| crystal | space group | method | magnetic moment [μ_B/atom] |
|---|---|---|---|
| RhBr2Cl | Fddd | r2SCAN+rVV10 | 0.00 |
| AuAlSiTe4 | #5 | r2SCAN meta-GGA | 0.00 |
| K3Au5 | #194 | r2SCAN meta-GGA | 0.00 |
| RbMn2I3Br2 | C2 | r2SCAN meta-GGA | 0.00 |
| LiCrO3F | #186 | r2SCAN+rVV10 | 0.00 |
| Mg2Al2SbN5 | #4 | r2SCAN+rVV10 | 0.00 |
| RbPd2P2 | #139 | r2SCAN meta-GGA | 0.00 |
| Sc2Sn3I8Br4 | #12 | r2SCAN+rVV10 | 0.00 |
| Mn2NiAl | Pmma | r2SCAN+rVV10 | 0.00 |
| CePtSb | #186 | r2SCAN meta-GGA | 0.34 |
| Li5MgSnBi | #25 | HSE06 hybrid DFT | 0.00 |
| GeClF3 | Cmc21 | r2SCAN+D4 | 0.00 |